Calculated properties

MgCuAl4O8 [F-43m] | MACE-MPA-0 (machine-learned potential) | lowest optical phonon at the zone centre (negative if imaginary) 157.4 cm⁻¹
Cu$_{4}$NH [P-43m], +2.4% (001) biaxial strain | PBE+D3 | lowest optical phonon at the zone centre (negative if imaginary) 38.99 cm⁻¹
rutile (titanium dioxide) | GGA-PBEsol | lowest optical phonon at the zone centre (negative if imaginary) 65.78 cm⁻¹
CuAlO2 [I-42d] | rigid-ion Morse (force field) | lowest optical phonon at the zone centre (negative if imaginary) 171.6 cm⁻¹
InGa2As3 [P3m1] | PET-OMAD-S (machine-learned potential) | lowest optical phonon at the zone centre (negative if imaginary) 39.48 cm⁻¹
ordered Mg$_{0.75}$Zn$_{0.25}$O [Imm2], +1% uniaxial deformation along [100] | GGA-PBE | lowest optical phonon at the zone centre (negative if imaginary) 168.7 cm⁻¹ | mean electronic relative permittivity 3.351 | long-wavelength refractive index (mean over directions) 1.831
Al4TeSeS2 [P3m1] | PBE+D3(BJ) | lowest optical phonon at the zone centre (negative if imaginary) 24.76 cm⁻¹
WC-type niobium nitride, +2.4% shear deformation between [1-100] and [11-20] | GGA-PBEsol | lowest optical phonon at the zone centre (negative if imaginary) 523.5 cm⁻¹
C [Fd-3m], +2% biaxial strain in the (001) plane, other dimensions held | CHGNet 0.3.0 (machine-learned potential) | lowest optical phonon at the zone centre (negative if imaginary) 982.3 cm⁻¹
ZrTiSiGe [Pmmm] | GGA-PBE | lowest optical phonon at the zone centre (negative if imaginary) 33.12 cm⁻¹
GeSi3 [R3m] | GFN1-xTB (tight binding) | lowest optical phonon at the zone centre (negative if imaginary) 79.13 cm⁻¹
Ce2RuFeSi2 [P-4m2] | PET-OMat-S (machine-learned potential) | lowest optical phonon at the zone centre (negative if imaginary) 88.56 cm⁻¹
K$_{2}$CdSiSe$_{4}$ [I-4], +1% uniaxial deformation along [110] | PET-OMAD-S (machine-learned potential) | lowest optical phonon at the zone centre (negative if imaginary) 25.24 cm⁻¹
RbWO$_{3}$ [Pm-3m] | PET-OMat-S (machine-learned potential) | lowest optical phonon at the zone centre (negative if imaginary) 149.9 cm⁻¹
HfZrNbN$_{3}$ [P3m1] | PET-MAD-S 1.6 (machine-learned potential) | lowest optical phonon at the zone centre (negative if imaginary) 106.8 cm⁻¹
WSeTe, ultrathin sheet | optB88-vdW | lowest optical phonon at the zone centre (negative if imaginary) 134.1 cm⁻¹
ordered W$_{0.5}$Mo$_{0.5}$O$_{2}$ [P-6m2], -1% uniaxial deformation along [1-100] | PBE+D3(BJ) | lowest optical phonon at the zone centre (negative if imaginary) 23.79 cm⁻¹
LiBiZr$_{2}$O$_{6}$ [P4/mmm] | SevenNet-l3i5 (machine-learned potential) | lowest optical phonon at the zone centre (negative if imaginary) -220.9 cm⁻¹
trigonal tellurium [P3$_{1}$21], -1.6% (0001) biaxial strain | r²SCAN+D3(BJ) | lowest optical phonon at the zone centre (negative if imaginary) 88.68 cm⁻¹
CoCu3Al5 [P2/m] | SevenNet-0 (machine-learned potential) | lowest optical phonon at the zone centre (negative if imaginary) -101.1 cm⁻¹
HfZrSe4 [P-3m1], +0.75% biaxial strain in the (0001) plane | PET-OMat-S+D3(BJ) (machine-learned potential) | lowest optical phonon at the zone centre (negative if imaginary) 29.02 cm⁻¹
AuAgMg2 [Fm-3m] | GGA-PBE | lowest optical phonon at the zone centre (negative if imaginary) 74.55 cm⁻¹
B4 zinc oxide, -1% uniaxial deformation along [11-20] | GGA-PBE | lowest optical phonon at the zone centre (negative if imaginary) 92.23 cm⁻¹
ordered InP$_{0.5}$As$_{0.5}$ [P3m1] | PBE+D3 | lowest optical phonon at the zone centre (negative if imaginary) 42.19 cm⁻¹
AlB2-type hafnium diboride | GGA-PBE | lowest optical phonon at the zone centre (negative if imaginary) 437.2 cm⁻¹
CaRh2 [Fd-3m], at 5 GPa | GGA-PBE | lowest optical phonon at the zone centre (negative if imaginary) 91.20 cm⁻¹
AlMoN$_{2}$ [P-3m1] | PET-OMat-S (machine-learned potential) | lowest optical phonon at the zone centre (negative if imaginary) 224.9 cm⁻¹
Ca$_{6}$PBiCl$_{6}$ [P4/mmm] | GGA-PBEsol | lowest optical phonon at the zone centre (negative if imaginary) 45.36 cm⁻¹
TiAsCl [P3m1], +1% biaxial strain in the (0001) plane | PET-OMAD-S+D3(BJ) (machine-learned potential) | lowest optical phonon at the zone centre (negative if imaginary) 172.6 cm⁻¹
Cd3S2Te [P3m1], -3% biaxial strain in the (0001) plane | r²SCAN | lowest optical phonon at the zone centre (negative if imaginary) 24.95 cm⁻¹
Pb3HfZr2S9 [P3m1] | MACE-MPA-0 (machine-learned potential) | lowest optical phonon at the zone centre (negative if imaginary) -74.29 cm⁻¹
MoSiC$_{2}$ [P3m1], +3% uniaxial deformation along [0001] | PET-OMat-S (machine-learned potential) | lowest optical phonon at the zone centre (negative if imaginary) 169.9 cm⁻¹